Simulation summary

At the r²SCAN+rVV10 level, the (010) surface of K2Zn3Se4 (space group Ibam) shows a surface energy of 0.5 J/m2.
At the r2SCAN meta-GGA level, the (10-10) surface of UNi2 (space group P63/mmc) shows a surface energy of 1.8 J/m2.
At the r2SCAN meta-GGA level, the (311) Ti6PdGaN2 surface (space group Fm-3m, cubic) shows a surface energy of 2.3 J/m2.
At the r2SCAN meta-GGA level, the (01-15) surface of Mg2IrCu3 (space group R-3m) shows a surface energy of 1.6 J/m2.
At the r²SCAN+rVV10 level, the (-411) MoIn3Al8Sb12 surface (space group P1, triclinic) shows a surface energy of 0.7 J/m2.
According to r2SCAN meta-GGA, the (101) BiInS2 surface (space group P21/m, monoclinic) has a surface energy of 0.4 J/m2.
At the r²SCAN+rVV10 level, the (011) surface of Ca3Pd2Al9 (space group Immm) (remark: perhaps lowered by a distortion) shows a surface energy of 1.3 J/m2.
According to r2SCAN meta-GGA, the (331) surface of C15 ZrFe2 (space group Fd-3m) has a surface energy of 2.5 J/m2.
At the r2SCAN meta-GGA level, the (210) Y17Bi6InO36 surface (space group P1, triclinic) shows a surface energy of 1.0 J/m2.
According to r2SCAN meta-GGA, the (331) HgPb26 surface (space group Fm-3m, cubic) has a surface energy of 0.3 J/m2.
At the r2SCAN meta-GGA level, the (331) Ga7AlSb8 surface (space group F-43m, cubic) (remark: may be polar) shows a surface energy of 0.7 J/m2.
At the r2SCAN meta-GGA level, the (11-23) Zr6O surface (space group P-31m, trigonal) shows a surface energy of 1.9 J/m2.
According to r2SCAN meta-GGA, the (332) Zr4CuSi surface (space group P4/mcc, tetragonal) has a surface energy of 1.9 J/m2.
According to r2SCAN meta-GGA, the (11-3) surface of Sr2Pd2Sb (space group C2/c) has a surface energy of 0.7 J/m2.
At the r2SCAN meta-GGA level, the (112) CoZn3 surface (space group I4/mmm, tetragonal) shows a surface energy of 1.4 J/m2.
According to r2SCAN meta-GGA, the (211) LiBS2 surface (space group I-42d, tetragonal) has a surface energy of 0.4 J/m2.
According to r2SCAN meta-GGA, the (10-1) Y3BiS6 surface (space group P21/m, monoclinic) has a surface energy of 0.5 J/m2.
According to r2SCAN meta-GGA, the (105) YIrGe2 surface (space group Immm, orthorhombic) has a surface energy of 1.2 J/m2.
At the r²SCAN+U+rVV10 level, the (001) GaCrO3 surface (space group P21/m, monoclinic) shows a surface energy of 0.6 J/m2.
At the r²SCAN+rVV10 level, the (110) surface of Nb5GaSn2 (space group I4/mcm) shows a surface energy of 2.2 J/m2.
According to r²SCAN+rVV10, the (010) surface of Ir2SnSb (space group Pmc21) has a surface energy of 1.6 J/m2.
According to r2SCAN meta-GGA, the (130) Zr3RuO surface (space group Cmcm, orthorhombic) has a surface energy of 1.8 J/m2.
According to r2SCAN meta-GGA, the (104) SrAg2Sn2 surface (space group I4/mmm, tetragonal) has a surface energy of 0.7 J/m2.
According to r2SCAN meta-GGA, the (20-1) Hf2MnSi2 surface (space group C2/m, monoclinic) has a surface energy of 1.9 J/m2.
At the r2SCAN meta-GGA level, the (010) surface of La3SbN2 (space group Pmmn) shows a surface energy of 0.8 J/m2.
According to RPBE, the (100) Pd3Ge surface (space group I4/mcm, tetragonal) has a surface energy of 1.1 J/m2.
At the r²SCAN+rVV10 level, the (10-17) Ba3Lu4O9 surface (space group R3, rhombohedral) shows a surface energy of 1.3 J/m2.
According to r2SCAN meta-GGA, the (011) Si2(CN2)N2 surface (space group Aea2, orthorhombic) (remark: may be polar) has a surface energy of 1.8 J/m2.
At the r2SCAN meta-GGA level, the (001) surface of MnIn8(PF6)7F6 (space group P1) (remark: perhaps lowered by a distortion) shows a surface energy of 0.1 J/m2.
According to r2SCAN meta-GGA, the (110) surface of cubic BaSnO3 (space group Pm-3m) has a surface energy of 1.4 J/m2.
According to r2SCAN meta-GGA, the (211) CuMg2GaSe4 surface (space group I-42m, tetragonal) has a surface energy of 0.6 J/m2.
According to r2SCAN meta-GGA, the (110) InAl2N3 surface (space group Cmc21, orthorhombic) has a surface energy of 2.0 J/m2.